Simulation summary

formula & case & theory & remark & log10 of the uptake rate on W(110) over that on Si3N4 (150 °C) & log10 of the uptake rate on W(110) over that on Si3N4 (250 °C) & log10 of the uptake rate on W(110) over that on Si3N4 (350 °C) \\
\hline
bare W(110) against amorphous Si$_{3}$N$_{4}$ having 4.3 NH$_{2}$ and 4.3 NH sites per nm² & initial uptake of tetrakis(ethylmethylamido)hafnium after the inhibitor acetylacetone (enol) (100 Pa; a layer with a one-molecule gap in each cell wherever it stays), precursor pressure at the surface 10 Pa & transition-state theory on r2SCAN+rVV10 (no better than guessing on published processes) & this method missed its lab check on sticking probabilities; first steps on ideal surfaces, not a film's selectivity; one patch of a glass that a learned potential made; the slab has a lower form; this approach missed its lab check on selectivity; uptake on W(110) is rough & -3.9 & -3.8 & -3.6 \\